{"compound": "bare Nb(110) surface", "system": "ordered monolayer of the carboxylic acid C7H6O2 (R-COOH → RCOO* + ½ H2, R = phenyl), coverage 3.72 molecules nm⁻², 2 per surface cell", "method": "BEEF-vdW on rev-vdW-DF2 geometries", "remark": "not checked against measurements", "WF of the uncoated surface [eV]": 4.67}
{"compound": "HfO2", "space_group": "Pca21", "system": "C on O's site next to Y on Hf's site, charge 0, spin 1/2, on the O site with 4 Hf at a mean 2.18 Å, about C1 symmetry, nucleus: O with 1 C at 1.44 Å and 4 Hf at 2.16 to 2.74 Å, 1.44 Å from the atom with the most spin", "method": "HSE", "remark": "the electron may be partly the host's own", "p contribution to the site's PAW-sphere spin magnetisation [electrons]": 0.073}